Q: What does transition-state theory on rev-vdW-DF2//r2SCAN+rVV10 give for Mo(CO)6 adsorbed on a full inhibitor layer of hexanethiol (bound by HexSH → C6H13* + S* + ½ H2; 2.6 per nm²) on clean (110) facet of Mo (1.54 nm² slab cell, gas phase at 10 Pa) (remark: not checked against measurements; with estimated vibrations)?
A: The log10 of the equilibrium fractional coverage by the intact molecule, ignoring reactions (250 °C) is -8.6.

Q: What does r2SCAN+rVV10//rev-vdW-DF2 give for cyclo[CH$_2$CHCHCHCH$_2$CHCHCH]_ad + O_ad → cyclo[CCHCH$_2$CHCHCHCH$_2$CH]_ad + OH_ad on the (111) surface of Rh (remark: not checked against measurements; the slab's lower magnetic state isn't used)?
A: The reaction energy (each species adsorbed separately) is 0.31 eV.

Task: estimate the hybrid DFT (HSE06) result for B in an interstitial position (B$_\text{i}$) in m-HfO$_2$ (total magnetic moment 1 μB for q = -2 and 0 μB for q = -3, metastable configuration at q = -2) (remark: one charge is never the lowest (negative U); the host also self-traps holes; such values missed their lab check).
Answer: emission width at 0 K (hole capture at charge -3) 0.47 eV

Task: estimate the HSE06 on r2SCAN+rVV10 geometries result for monoclinic P21/c HfO$_2$ with 3.12% cation-site Mg doping and 1.56% of O sites vacant for charge compensation (coherent with the (001) plane of the polar phase at +3% biaxial strain, in its own most stable orientation, one SQS supercell (Hf$_{31}$MgO$_{63}$)) (remark: not checked against measurements).
Answer: calculated band gap (counting any defect levels) 5.64 eV

Task: estimate the hybrid DFT (HSE06) result for intermetallic YRhIn in P$\bar{6}$2m, no. 189 (structure optimized with r2SCAN).
Answer: ballistic conductance per area (across the (0001) plane) 0.454 ×10¹⁵ S/m², ballistic conductance per area (across the (10-10) plane) 0.322 ×10¹⁵ S/m², ballistic conductance per area (across the (11-20) plane) 0.327 ×10¹⁵ S/m² and ballistic conductance per area (across the (10-11) plane) 0.462 ×10¹⁵ S/m²

Q: What does HISS give for a-HfO$_2$/a-InGaZn$_4$O$_7$ interface with a nearby oxygen vacancy (mixed Ga/Hf/Zn coordination (1/1/1), 0.6 Å inside a-InGaZn$_4$O$_7$ from interface 1) (remark: one site in one model; a nearby site is lower; a lower state of another sort isn't counted; includes a wider rearrangement of the stack; not converged with the cell's size; a lower structure may be missing; the same calculation in HSE06 missed its lab check)?
A: The effective correlation energy U (charge +1) is -1.02 eV.

Task: estimate the DD-PBE0 on HSE06 geometries result for a silicon–oxygen divacancy (V$_\text{Si}$–V$_\text{O}$) in sinoite (Si$_2$N$_2$O) (charge 0, spin 1, about C1 symmetry, nucleus: Si with 1 O at 1.64 Å and 3 N at 1.71 to 1.74 Å, 4.55 Å from the atom with the most spin) (remark: the ground state is unsure; the isotropic part lacks core polarization).
Answer: isotropic ²⁹Si hyperfine coupling a 10.6 MHz and axial ²⁹Si hyperfine coupling b (A∥ = a + 2b) -0.96 MHz

Task: estimate the r2SCAN ΔSCF on r2SCAN+rVV10 geometries result for a Br atom (bonded to 3 Ru of the surface) of reacted Br2 (split into 2 × Br (on Ru)) on Ru(0001), with a full layer of H in fcc hollows (coverage 0.99 per nm²) (remark: other products may be lower).
Answer: core-level Br 3d5/2 binding energy (from the Fermi level, calibrated to one measured line) 68.98 eV